formula	space group	system	theory	net magnetization [μB/atom]
CdMnTe2	Pmm2	on the lattice of CdZnTe2	LDA	1.24
silver iron tin sulfide (Ag2FeSnS4)	Fmm2	-	r2SCAN	0.00